Computed values

the product complex of the gas-phase ligand exchange Hf(CH3)F3 + Al(CH3)3 → Hf(CH3)2F2 + Al(CH3)2F, singlet by ωB97X-D3(BJ) => distance between the Hf and F atoms whose bond is broken in the reaction 2.15 Å, Mayer bond order for the hafnium–fluorine bond that undergoes cleavage in the reaction 0.42, distance between the Al and C atoms whose bond is broken in the reaction 4.41 Å, Mayer bond order for the aluminum–carbon bond that undergoes cleavage in the reaction 0.00, Hf–C distance (bond formed in the reaction) 2.20 Å, Hf-C Mayer bond order (bond formed by the reaction) 1.07
As-site-doped BAs (F-43m) with 5.7×10²⁰ S atoms per cm³ (1.56% of that sublattice), non-SOC calculation, ordered array of neutral impurities, host at its undoped r2SCAN lattice constants by HSE06 on r2SCAN geometries (remark: this method missed its lab check) => theoretical host band gap change from the same number of free electrons alone (jellium countercharge, no dopant atoms) -0.019 eV, optical effective mass of the undoped host with the same number of electrons added in a jellium background 0.323 m_0, Drude plasma frequency of the pristine host with the same electron concentration and a uniform compensating background 1.56 eV
hafnium diboride in P6/mmm, no. 191, substitutional Ir impurity at the B site (IrB) by PBEsol on r2SCAN geometries (remark: not checked against measurements; may not be converged with the cell's size) => solution energy of Ir relative to bulk Ir and bulk B 5.07 eV
divanadium nitride in P3̄1m, no. 162, B bound to the V vacancy, B with 1 N neighbors, incl. vacancy formation, μ_B from α-B, μ_V from elemental V by r2SCAN+rVV10 on rescaled r2SCAN geometries (remark: not checked against measurements) => solution energy without ZPE correction 3.15 eV